| compound | system | method | remark | result |
|---|---|---|---|---|
| amorphous TiO₂ surface with an OH density of 4.1 nm⁻² | reaction [C6H5N]H* + Hf(NMe2)4 → [C6H5N]Hf(NMe2)3* + HNMe2 (Hf(NMe2)4 = tetrakis(dimethylamido)hafnium) at a full inhibitor layer of aniline (bound by aniline + OH* → C6H6N* + H2O; 2.7 per nm²), 1.46 nm² cell, gas at 10 Pa | transition-state theory on r2SCAN+rVV10 | not checked against measurements; one patch of a glass that a learned potential made; with estimated vibrations | log10 of the net rate per site in s⁻¹, ignoring competing reactions (150 °C) -8.4; log10 of the net rate per site in s⁻¹, ignoring competing reactions (250 °C) -4.3; log10 of the net rate per site in s⁻¹, ignoring competing reactions (350 °C) -3.1 |
| amorphous SiO₂ with a methylated surface, used as a model of SiOCH, having 2.8 Si-CH₃ and 1.4 OH per square nanometer | reaction C-H* + RuO4 → C-(RuO4·H)* at a full inhibitor layer of (dimethylamino)dimethyl(octyl)silane (bound by SiMe2(nOct)(NMe2) + H* → SiC10H23* + C2H7N; 0.7 per nm²), 1.45 nm² cell, gas at 10 Pa | transition-state theory on optB88-vdW//r2SCAN+rVV10 | not checked against measurements; an unconfirmed saddle; one patch of a glass that a learned potential made; the product can fall back, so it assumes a further step that takes 1 s; the slab may have a lower form; with estimated vibrations | log10 of the net rate per site in s⁻¹, ignoring competing reactions (150 °C) -7.6; log10 of the net rate per site in s⁻¹, ignoring competing reactions (250 °C) -6.5; log10 of the net rate per site in s⁻¹, ignoring competing reactions (350 °C) -7.3 |
| bare Ru(0001) | reaction HfCl4 → HfCl3* + Cl* at a full inhibitor layer of benzaldehyde (bound by benzaldehyde → C7H5O* + ½ H2; 2.5 per nm²), less one molecule per cell,, 1.57 nm² cell, gas at 10 Pa | transition-state theory on optB88-vdW//r2SCAN+rVV10 | not checked against measurements; an unconfirmed saddle; other bonds change too; the inhibitors move aside, over an unknown barrier; the product can fall back, so it assumes a further step that takes 1 s; with estimated vibrations | log10 of the net rate per site in s⁻¹, ignoring competing reactions (150 °C) 3.6; log10 of the net rate per site in s⁻¹, ignoring competing reactions (250 °C) 3.0; log10 of the net rate per site in s⁻¹, ignoring competing reactions (350 °C) 0.7 |
| H-passivated Si(100)-2×1 with each dimer atom bonded to one H | reaction Si-H* + SnCl4 → Si-Cl* + SnHCl3, 1.18 nm² cell, gas at 10 Pa | transition-state theory on optB88-vdW//r2SCAN+rVV10 | r2SCAN+rVV10 missed its lab check on sticking probabilities | log10 of the net rate per site in s⁻¹, ignoring competing reactions (150 °C) -5.3; log10 of the net rate per site in s⁻¹, ignoring competing reactions (250 °C) -4.3; log10 of the net rate per site in s⁻¹, ignoring competing reactions (350 °C) -3.5; log10 of the net rate per site in s⁻¹, ignoring competing reactions (450 °C) -3.0 |
| bare C54 TiSi₂(001) surface | reaction Ru(dmpd)2 → C14H21Ru* + H* (by C-H scission; Ru(dmpd)2 = bis(2,4-dimethylpentadienyl)ruthenium), 1.57 nm² cell, gas at 10 Pa | transition-state theory on optB88-vdW//r2SCAN+rVV10 | r2SCAN+rVV10 missed its lab check on sticking probabilities; a higher saddle may lie on the way; assumes that the H is carried off; crowded by its periodic images; includes a rearrangement of the surface; other bonds change too; the adsorbed molecule has a nearly broken bond; the slab has a lower form | log10 of the net rate per site in s⁻¹, ignoring competing reactions (150 °C) -2.0; log10 of the net rate per site in s⁻¹, ignoring competing reactions (250 °C) 0.6; log10 of the net rate per site in s⁻¹, ignoring competing reactions (350 °C) 2.4; log10 of the net rate per site in s⁻¹, ignoring competing reactions (450 °C) 3.5 |
| hydroxylated m-ZrO₂(1̄11) surface (4.5 bridging OH/nm²) | reaction [C5H13O2Si]* + Ru(EtCp)2 → EtCp* + [C5H13O2Si]Ru(EtCp)* (Ru(EtCp)2 = bis(ethylcyclopentadienyl)ruthenium) at a full inhibitor layer of trimethoxy(propyl)silane (bound by Si(nPr)(OMe)3 + H* → SiC5H13O2* + CH4O; 2.3 per nm²), 1.33 nm² cell, gas at 10 Pa | transition-state theory on rev-vdW-DF2//r2SCAN+rVV10 | not checked against measurements; from a constrained structure, not a true saddle; the final products' energy is unknown; with estimated vibrations | log10 of the net rate per site in s⁻¹, ignoring competing reactions (150 °C) -59.9; log10 of the net rate per site in s⁻¹, ignoring competing reactions (250 °C) -48.8; log10 of the net rate per site in s⁻¹, ignoring competing reactions (350 °C) -41.3 |
| amorphous HfO2 with 6.7 OH per nm² | reaction O-H* + AlMe2(OiPr) → O-AlMe2* + iPrOH (AlMe2(OiPr) = isopropoxodimethylaluminium), 1.19 nm² cell, gas at 10 Pa | transition-state theory on r2SCAN+rVV10 | this method missed its lab check on sticking probabilities; includes a rearrangement of the surface; one patch of a glass that a learned potential made | log10 of the net rate per site in s⁻¹, ignoring competing reactions (150 °C) 4.4; log10 of the net rate per site in s⁻¹, ignoring competing reactions (250 °C) 4.3; log10 of the net rate per site in s⁻¹, ignoring competing reactions (350 °C) 4.3; log10 of the net rate per site in s⁻¹, ignoring competing reactions (450 °C) 4.3 |
| amorphous Al2O3 with 7.2 OH per nm² | reaction MoOCl4 → MoOCl3* + Cl*, 1.11 nm² cell, gas at 10 Pa | transition-state theory on optB88-vdW//r2SCAN+rVV10 | r2SCAN+rVV10 missed its lab check on sticking probabilities; includes a surface proton's move; one patch of a glass that a learned potential made; the product can fall back, so it assumes a further step that takes 1 s; the saddle may be that of another motion; the slab has a lower form; with estimated vibrations | log10 of the net rate per site in s⁻¹, ignoring competing reactions (150 °C) -1.8; log10 of the net rate per site in s⁻¹, ignoring competing reactions (250 °C) -1.8; log10 of the net rate per site in s⁻¹, ignoring competing reactions (350 °C) -3.5; log10 of the net rate per site in s⁻¹, ignoring competing reactions (450 °C) -4.9 |
| β-Si3N4(0001) with 6.0 OH and 6.0 NH per nm² | reaction O-H* + Mo(NMe2)4 → O-Mo(NMe2)3* + HNMe2 (Mo(NMe2)4 = tetrakis(dimethylamido)molybdenum), 1.50 nm² cell, gas at 10 Pa | transition-state theory on HSE06-D3(BJ)//r2SCAN+rVV10 | r2SCAN+rVV10 missed its lab check on sticking probabilities; from a constrained structure, not a true saddle; the slab has a lower form; with estimated vibrations | log10 of the net rate per site in s⁻¹, ignoring competing reactions (150 °C) 0.2; log10 of the net rate per site in s⁻¹, ignoring competing reactions (250 °C) -0.7; log10 of the net rate per site in s⁻¹, ignoring competing reactions (350 °C) -1.2; log10 of the net rate per site in s⁻¹, ignoring competing reactions (450 °C) -1.5 |
| clean Cu(111) surface | reaction [C5HF6O2]* + HfCl4 → Cl* + [C5HF6O2]HfCl3* at a full inhibitor layer of hexafluoroacetylacetone (enol) (bound by Hhfac → C5HO2F6* + ½ H2; 2.7 per nm²), 1.48 nm² cell, gas at 10 Pa | transition-state theory on r2SCAN+rVV10 | not checked against measurements; a higher saddle may lie on the way; a product has no bond to the surface, and might desorb; from a constrained structure, not a true saddle; the top may be a constrained point on the way into the layer; with estimated vibrations | log10 of the net rate per site in s⁻¹, ignoring competing reactions (150 °C) -2.2; log10 of the net rate per site in s⁻¹, ignoring competing reactions (250 °C) -1.6; log10 of the net rate per site in s⁻¹, ignoring competing reactions (350 °C) -1.6 |
| 4H-SiC(0001), with one OH on each top Si atom | reaction O-H* + RuO4 → O-RuO3(OH)*, 0.98 nm² cell, gas at 10 Pa | transition-state theory on rev-vdW-DF2//r2SCAN+rVV10 | this method missed its lab check on sticking probabilities; a higher saddle may lie on the way; an electron probably moves on adsorption; on the hexagonally stacked one of this polytype's two terraces; the path was followed in a higher electronic state; the product can fall back, so it assumes a further step that takes 1 s | log10 of the net rate per site in s⁻¹, ignoring competing reactions (150 °C) -23.5; log10 of the net rate per site in s⁻¹, ignoring competing reactions (250 °C) -21.5; log10 of the net rate per site in s⁻¹, ignoring competing reactions (350 °C) -20.0; log10 of the net rate per site in s⁻¹, ignoring competing reactions (450 °C) -19.0 |
| clean Pt(111) surface | reaction butanal → C4H7O* + H* (by C-H scission), 1.07 nm² cell, gas at 10 Pa | transition-state theory on rev-vdW-DF2//r2SCAN+rVV10 | this method missed its lab check on sticking probabilities; assumes that the H is carried off; its electronic state is in doubt | log10 of the net rate per site in s⁻¹, ignoring competing reactions (150 °C) 4.3; log10 of the net rate per site in s⁻¹, ignoring competing reactions (250 °C) 3.6; log10 of the net rate per site in s⁻¹, ignoring competing reactions (350 °C) 2.8; log10 of the net rate per site in s⁻¹, ignoring competing reactions (450 °C) 2.2 |
| amorphous Ta2O5 with 4.7 OH per nm² | reaction OH* + aniline → NHPh* + H2O, 1.27 nm² cell, gas at 10 Pa | transition-state theory on rev-vdW-DF2//r2SCAN+rVV10 | this method missed its lab check on sticking probabilities; one patch of a glass that a learned potential made; the slab has a lower form | log10 of the net rate per site in s⁻¹, ignoring competing reactions (150 °C) -2.0; log10 of the net rate per site in s⁻¹, ignoring competing reactions (250 °C) -1.0; log10 of the net rate per site in s⁻¹, ignoring competing reactions (350 °C) -1.0; log10 of the net rate per site in s⁻¹, ignoring competing reactions (450 °C) -1.0 |
| bare W(110) | reaction Hf(NMe2)4 → C8H23HfN4* + H* (by C-H scission; Hf(NMe2)4 = tetrakis(dimethylamido)hafnium) at a full inhibitor layer of hexamethyldisilazane (bound by SiMe3(NHSiMe3) → Si2C6H18N* + ½ H2; 2.0 per nm²), 1.48 nm² cell, gas at 10 Pa | transition-state theory on r2SCAN+rVV10 | not checked against measurements; a product has no bond to the surface, and might desorb; an unconfirmed saddle; assumes that the H is carried off; the inhibitors move aside, over an unknown barrier; with estimated vibrations | log10 of the net rate per site in s⁻¹, ignoring competing reactions (150 °C) -14.2; log10 of the net rate per site in s⁻¹, ignoring competing reactions (250 °C) -12.8; log10 of the net rate per site in s⁻¹, ignoring competing reactions (350 °C) -11.8 |
| wz-CoO(0001) with 5.7 bridging OH nm⁻², as a model of the native oxide on cobalt | reaction [C6H5N]H* + Hf(NMe2)4 → [C6H5N]Hf(NMe2)3* + HNMe2 (Hf(NMe2)4 = tetrakis(dimethylamido)hafnium) at a full inhibitor layer of aniline (bound by aniline + OH* → C6H6N* + H2O; 3.6 per nm²), 1.40 nm² cell, gas at 10 Pa | transition-state theory on optB88-vdW//r2SCAN+rVV10 | not checked against measurements; this method nearly closes the oxide's gap; with estimated vibrations | log10 of the net rate per site in s⁻¹, ignoring competing reactions (150 °C) -25.1; log10 of the net rate per site in s⁻¹, ignoring competing reactions (250 °C) -21.7; log10 of the net rate per site in s⁻¹, ignoring competing reactions (350 °C) -19.4 |
| clean Mo(110) surface | reaction Ru(EtCp)2 → C14H17Ru* + H* (by C-H scission; Ru(EtCp)2 = bis(ethylcyclopentadienyl)ruthenium) at a full inhibitor layer of trimethoxy(propyl)silane (bound by Si(nPr)(OMe)3 → SiC5H13O2* + CH2O* + ½ H2; 2.0 per nm²), 1.54 nm² cell, gas at 10 Pa | transition-state theory on r2SCAN+rVV10 | not checked against measurements; an unconfirmed saddle; assumes that the H is carried off; with estimated vibrations | log10 of the net rate per site in s⁻¹, ignoring competing reactions (150 °C) -1.5; log10 of the net rate per site in s⁻¹, ignoring competing reactions (250 °C) -1.5; log10 of the net rate per site in s⁻¹, ignoring competing reactions (350 °C) -1.5 |
| clean TiN(100) | reaction W(CO)6 → W(CO)5* + CO*, 1.16 nm² cell, gas at 10 Pa | transition-state theory on r2SCAN+rVV10 | this method missed its lab check on sticking probabilities; the product can fall back, so it assumes a further step that takes 1 s | log10 of the net rate per site in s⁻¹, ignoring competing reactions (150 °C) 1.3; log10 of the net rate per site in s⁻¹, ignoring competing reactions (250 °C) 1.1; log10 of the net rate per site in s⁻¹, ignoring competing reactions (350 °C) -0.8; log10 of the net rate per site in s⁻¹, ignoring competing reactions (450 °C) -2.7 |
| amorphous InGaZnO4 with 6.9 OH per nm² | reaction O-H* + Ru(tmm)(CO)3 → O-Ru(CO)3(tmm·H)* (Ru(tmm)(CO)3 = tricarbonyl(trimethylenemethane)ruthenium), 1.16 nm² cell, gas at 10 Pa | transition-state theory on r2SCAN+rVV10 | this method missed its lab check on sticking probabilities; a lower path may exist; one patch of a glass that a learned potential made; the product can fall back, so it assumes a further step that takes 1 s; the saddle may be that of another motion; the slab has a lower form | log10 of the net rate per site in s⁻¹, ignoring competing reactions (150 °C) -5.6; log10 of the net rate per site in s⁻¹, ignoring competing reactions (250 °C) -7.1; log10 of the net rate per site in s⁻¹, ignoring competing reactions (350 °C) -8.2; log10 of the net rate per site in s⁻¹, ignoring competing reactions (450 °C) -8.9 |
| amorphous MoO₃ with 4.1 OH/nm² (model of the native oxide on Mo) | reaction MoCl5 → MoCl4* + Cl* at a full inhibitor layer of 3-hexyne (bound by hexyne + H* → C6H11*; 2.7 per nm²), less one molecule per cell,, 1.46 nm² cell, gas at 10 Pa | transition-state theory on rev-vdW-DF2//r2SCAN+rVV10 | not checked against measurements; a product has no bond to the surface, and might desorb; one patch of a glass that a learned potential made; the product can fall back, so it assumes a further step that takes 1 s; the top may be a constrained point on the way into the layer; with estimated vibrations | log10 of the net rate per site in s⁻¹, ignoring competing reactions (250 °C) -1.3; log10 of the net rate per site in s⁻¹, ignoring competing reactions (400 °C) -4.4; log10 of the net rate per site in s⁻¹, ignoring competing reactions (550 °C) -6.3 |
| chlorine-passivated Si₀.₅Ge₀.₅(100)-(2×1) surface with a single Cl on every dimer atom | reaction Cl* + SiH3Me → H* + SiH2MeCl (SiH3Me = methylsilane), 1.22 nm² cell, gas at 10 Pa | transition-state theory on HSE06-D3(BJ)//r2SCAN+rVV10 | r2SCAN+rVV10 missed its lab check on sticking probabilities; one random arrangement of the alloy | log10 of the net rate per site in s⁻¹, ignoring competing reactions (150 °C) -11.1; log10 of the net rate per site in s⁻¹, ignoring competing reactions (250 °C) -8.8; log10 of the net rate per site in s⁻¹, ignoring competing reactions (350 °C) -7.2; log10 of the net rate per site in s⁻¹, ignoring competing reactions (450 °C) -6.1 |
| Cu₂O(100) with a bridging OH density of 5.6 nm⁻², as a model of the native oxide on Cu | reaction O-H* + MoO2Br2 → O-MoOBr2(OH)*, 1.43 nm² cell, gas at 10 Pa | transition-state theory on HSE06-D3(BJ)//r2SCAN+rVV10 | r2SCAN+rVV10 missed its lab check on sticking probabilities; an electron probably moves on adsorption; its electronic state is in doubt; the product can fall back, so it assumes a further step that takes 1 s; with estimated vibrations | log10 of the net rate per site in s⁻¹, ignoring competing reactions (150 °C) -2.1; log10 of the net rate per site in s⁻¹, ignoring competing reactions (250 °C) -0.6; log10 of the net rate per site in s⁻¹, ignoring competing reactions (350 °C) -0.6; log10 of the net rate per site in s⁻¹, ignoring competing reactions (450 °C) -1.4 |
| a-WO₃ with 4.1 OH/nm² (W native oxide model) | reaction Ru(acac)2(CO)2 → Ru(acac)(CO)2* + acac* (Ru(acac)2(CO)2 = bis(acetylacetonato)dicarbonylruthenium), 1.46 nm² cell, gas at 10 Pa | transition-state theory on rev-vdW-DF2//r2SCAN+rVV10 | this method missed its lab check on sticking probabilities; one patch of a glass that a learned potential made; the product can fall back, so it assumes a further step that takes 1 s; with estimated vibrations | log10 of the net rate per site in s⁻¹, ignoring competing reactions (150 °C) -19.6; log10 of the net rate per site in s⁻¹, ignoring competing reactions (250 °C) -17.9; log10 of the net rate per site in s⁻¹, ignoring competing reactions (350 °C) -17.6; log10 of the net rate per site in s⁻¹, ignoring competing reactions (450 °C) -17.4 |